Computed values

- C38-type manganese aluminum germanide: r2SCAN magnetic moment per atom 0.79 μ_B/atom [expt.: saturation moment per atom 0.567 μB (Cu2Sb type)]
- Ta16GaBa7O48 (Cm, no. 8): B3LYP (remark: the magnetic order is undecided) magnetic moment per atom 0.01 μ_B/atom
- LiReO2F4 (P-421m): r²SCAN+rVV10 magnetic moment per atom 0.00 μ_B/atom
- Sc4TaNb3(PO4)8(SO4)4 (P1): r²SCANh magnetic moment per atom 0.00 μ_B/atom
- SnSi3 (P-4m2, no. 115): r²SCAN+rVV10 magnetic moment per atom 0.00 μ_B/atom
- Al17La2 (R-3m, no. 166): r2SCAN magnetic moment per atom 0.00 μ_B/atom
- RhNiAs6 (C2/m, no. 12): r2SCAN magnetic moment per atom 0.00 μ_B/atom
- HgP2 (P6_3/mmc, no. 194): optB86b-vdW magnetic moment per atom 0.00 μ_B/atom
- theta-Fe4Al13 (C2/m): r2SCAN (remark: the magnetic order is undecided) magnetic moment per atom 0.00 μ_B/atom
- TaMg15Si16O48 (Cm, no. 8): r2SCAN magnetic moment per atom 0.04 μ_B/atom
- Ag5Ba6 (Immm, no. 71): r2SCAN magnetic moment per atom 0.00 μ_B/atom
- Sb3O2F5 (P2/c): HSE06+D3 magnetic moment per atom 0.00 μ_B/atom
- GaSn16(BF4)7F28 (Cm): r²SCAN+rVV10 magnetic moment per atom 0.00 μ_B/atom
- GaEr2S (Cmcm, no. 63): r2SCAN (remark: 4f moments left out) magnetic moment per atom 0.00 μ_B/atom
- Bi4Zn2Sr3 (C2/m, no. 12): r²SCAN+rVV10 magnetic moment per atom 0.00 μ_B/atom
- AuSe2 (P21/m): r²SCAN+rVV10 magnetic moment per atom 0.00 μ_B/atom
- Ti5C4O (R-3m, no. 166): r2SCAN magnetic moment per atom 0.00 μ_B/atom
- Cu5Rh3 (R-3m, no. 166): r2SCAN (remark: the magnetic order is undecided) magnetic moment per atom 0.12 μ_B/atom
- Mg8Cd15GeS24 (P1): r²SCANh magnetic moment per atom 0.00 μ_B/atom
- YWN2 (P-1): r2SCAN magnetic moment per atom 0.00 μ_B/atom
- Zn3SeS2 (Imm2, no. 44): r2SCAN magnetic moment per atom 0.00 μ_B/atom
- orthorhombic antiperovskite Ba3SiO: r2SCAN magnetic moment per atom 0.00 μ_B/atom
- AuCu2 (Cmcm, no. 63): r2SCAN magnetic moment per atom 0.00 μ_B/atom
- Ti3La2O9 (Pmmm, no. 47): r2SCAN magnetic moment per atom 0.00 μ_B/atom